C₁₃H₂₃BN₂ (#4) was studied in r²SCAN+rVV10, where its elastic constant C11 equals 30.2 GPa, its elastic constant C12 equals 4.4 GPa, its elastic constant C13 equals 7.2 GPa, its elastic constant C22 equals 20.3 GPa, its elastic constant C23 equals 9.4 GPa and its elastic constant C33 equals 26.4 GPa.
Co2 Ga3 Mn1 (#123) was studied in DFT (r2SCAN), where its elastic constant C11 equals 208 GPa, its elastic constant C12 equals 65.4 GPa, its elastic constant C13 equals 117 GPa, its elastic constant C33 equals 149 GPa, its elastic constant C44 equals 104 GPa and its elastic constant C66 equals 95.6 GPa.
Within DFT (r2SCAN), VGe₂ (vanadium digermanide) (#139) is found to have an elastic constant C11 of 231 GPa, an elastic constant C12 of 125 GPa, an elastic constant C13 of 74.8 GPa, an elastic constant C33 of 297 GPa, an elastic constant C44 of 153 GPa and an elastic constant C66 of 156 GPa.
Within r²SCAN+rVV10, YInTe2 (C2/m) is found to have an elastic constant C44 of 14.4 GPa, an elastic constant C55 of 26.2 GPa, an elastic constant C66 of 5.8 GPa, an elastic constant C15 of 2.3 GPa, an elastic constant C25 of 7.2 GPa and an elastic constant C35 of -4.0 GPa.
Within r²SCAN+rVV10, Al1 In1 S4 Sr1 (#63) (remark: elastically unstable) is found to have an elastic constant C11 of 91.6 GPa, an elastic constant C12 of 21.4 GPa, an elastic constant C13 of 27.0 GPa, an elastic constant C22 of 115 GPa, an elastic constant C23 of 39.8 GPa and an elastic constant C33 of 110 GPa.
Cu1 Ir1 O6 Sr1 (#5) was studied in DFT (r2SCAN), where its elastic constant C46 equals -10.6 GPa.
Cs2 O12 Ta1 U3 (#12) was studied in r²SCAN+U, where its elastic constant C44 equals 46.0 GPa, its elastic constant C55 equals 50.4 GPa, its elastic constant C66 equals 51.0 GPa, its elastic constant C15 equals -14.6 GPa, its elastic constant C25 equals 7.4 GPa and its elastic constant C35 equals -3.1 GPa.
O12 Sc2 Se3 (#14) was studied in DFT (r2SCAN), where its elastic constant C11 equals 67.6 GPa, its elastic constant C12 equals 36.5 GPa, its elastic constant C13 equals 3.9 GPa, its elastic constant C22 equals 94.8 GPa, its elastic constant C23 equals 16.0 GPa and its elastic constant C33 equals 61.7 GPa.
Within DFT (r2SCAN), Mg8RhIn2 (Immm) is found to have an elastic constant C11 of 108 GPa, an elastic constant C12 of 35.1 GPa, an elastic constant C13 of 13.1 GPa, an elastic constant C22 of 69.1 GPa, an elastic constant C23 of 43.3 GPa and an elastic constant C33 of 82.1 GPa.
Within DFT (r2SCAN), BaMgPdZn2 (Imm2) is found to have an elastic constant C44 of 25.5 GPa, an elastic constant C55 of 22.4 GPa and an elastic constant C66 of 17.1 GPa.
Within DFT (r2SCAN), As4 Ni3 Pd1 Ti2 Zr1 (#6) is found to have an elastic constant C11 of 205 GPa, an elastic constant C12 of 105 GPa, an elastic constant C13 of 95.6 GPa, an elastic constant C22 of 221 GPa, an elastic constant C23 of 107 GPa and an elastic constant C33 of 261 GPa.
SrZnOS (strontium zinc oxysulfide) (#36) was studied in DFT (r2SCAN), where its elastic constant C44 equals 27.1 GPa, its elastic constant C55 equals 22.4 GPa and its elastic constant C66 equals 43.1 GPa.